Simulation summary

| Compound | Space group | Case | Method | Remark | Result | measured |
|---|---|---|---|---|---|---|
| Ni2Pd8Ga | C2/m | - | PBEsol | - | formation energy -0.2 eV per atom | - |
| Cu2 Gd1 | Imma, orthorhombic | +3% biaxial strain parallel to (001) | HSEsol | - | density of states within about 0.2 eV of the Fermi level 0.540 states/eV per atom; spin polarisation near the Fermi level 9.96 %; largest spin moment on one atom 7.171 μB | - |
| monoclinic calcium carbide-III | - | - | PBEsol+D3 | doubtful: it includes the strain energy of another functional's geometry | formation energy 0.1 eV per atom | CaC2 (I4/mmm): formation enthalpy -58.97 kJ/mol, or -0.2037 eV/atom (298 K) |
| Co2Pt4AuCu | P4mm | - | r²SCAN | - | density of states within about 0.2 eV of the Fermi level 0.742 states/eV per atom; spin polarisation near the Fermi level -51.26 %; largest spin moment on one atom 2.210 μB | - |
| In7GaAs4Bi4 | Pm | +1% uniaxial strain along [010] | r²SCAN | - | volume 33 Å³ per atom | - |
| K2 S4 Sr1 Zn2 | C2/m, monoclinic | - | PET-MAD-S 1.6 (machine-learned potential) | - | bulk modulus 24 GPa | - |
| Al1 Na1 S4 Si1 | I-4, tetragonal | - | HSE06 | doubtful | mean electron effective mass 0.86 electron masses | - |
| Ge2 Ni1 Pd1 Pt2 | P3m1, trigonal | at 3 GPa | r²SCAN | - | change in volume -1.800 % | - |
| Al3N2As | Cmc21 | - | PBEsol | - | hole mass (harmonic mean over directions) 0.875 m_e | - |
| C<sub>22</sub>H<sub>8</sub>S<sub>6</sub> | P-1, triclinic | - | rVV10 | without LO-TO splitting | highest zone-center phonon frequency 3126 cm⁻¹ | - |
| ordered Sn<sub>0.2</sub>Ge<sub>0.8</sub>Se | C2/m, monoclinic | - | r²SCAN | - | shortest distance from Se to its first shell of neighbours 2.708 Å; longest distance from Se to its first shell of neighbours 2.946 Å | - |
| C5FeSe5 | C2/c | - | DD-RSH-CAM | - | computed band gap 2.7 eV | - |
| Al1 Mn3 Ta2 | P4/mmm, tetragonal | -1.2% biaxial strain parallel to (110) | LDA | - | density of states within about 0.2 eV of the Fermi level 0.977 states/eV per atom; spin polarisation near the Fermi level -66.32 %; largest spin moment on one atom 0.797 μB | - |
| ordered Si<sub>0.5</sub>Ge<sub>0.5</sub> | P-4m2, tetragonal | - | AM05 | - | volume 22 Å³ per atom | - |
| Na2 Sn1 Te3 | Cmc2<sub>1</sub>, orthorhombic | - | PET-MAD-S 1.6 (machine-learned potential) | - | shear modulus (Hill average) 5.24 GPa; Young's modulus (Hill average) 14.20 GPa; Poisson's ratio (Hill average) 0.355; longitudinal speed of sound in a polycrystal 2.450 km/s; transverse speed of sound in a polycrystal 1.162 km/s; elastic Debye temperature 114.7 K | - |
| La4 Sb1 Te3 | Cmmm, orthorhombic | - | HSE06 | without LO-TO splitting | highest zone-center phonon frequency 156 cm⁻¹ | - |
| Cd1 Pb2 Se1 Te2 | I4/mmm, tetragonal | - | PET-OMat-S (machine-learned potential) | - | bulk modulus 34 GPa | - |
| Co3 Rh2 | I4/mmm, tetragonal | - | PBEsol+DMFT | - | largest lasting moment of a d shell in the paramagnet 0.929 μB; largest instantaneous moment of a d shell 1.668 μB; mass enhancement of the quasiparticles 2.254 | - |
| Cd1 Cl6 Os1 | R-3, rhombohedral | - | r²SCAN | - | net magnetic moment 0.2 μB per atom | - |
| Ga1 La1 Y3 Zn3 | R3m, rhombohedral | R3m site ordering, fraction of unlike pairs = 50% | PBEsol | - | volume 23 Å³ per atom | - |
| C<sub>12</sub>H<sub>32</sub>N<sub>2</sub>S<sub>9</sub> | C2, monoclinic | - | rVV10 | - | density 1.293 g/cm³; mean distance to the nearest neighbour 1.207 Å; lattice constant a 12.50 Å; lattice constant b 8.178 Å; lattice constant c 12.62 Å; β of the conventional cell 101.1 ° | - |
| As3 K2 P1 Ru4 | Amm2, orthorhombic | - | LAK | - | density of states within about 0.2 eV of the Fermi level 0.462 states/eV per atom | - |
| Co3 Fe1 Ti4 | I4/mmm, tetragonal | I4/mmm site ordering, fraction of unlike pairs = 42% | r²SCAN | - | net magnetic moment 0.3 μB per atom | - |
| ordered PbS<sub>0.5</sub>Se<sub>0.5</sub> | - | two-dimensional crystal | r²SCAN | doubtful | ionization potential 4.5 eV | - |